First-principles data

We ran r²SCAN on Pd3Zn2O8 (C2/m) (remark: doubtful) and found that its electron effective mass is 1.12 m_0.

When CsRb3Pb4Br12 (Im-3m, No. 229) is calculated with mTASK, the electron effective mass is 0.25 m_0.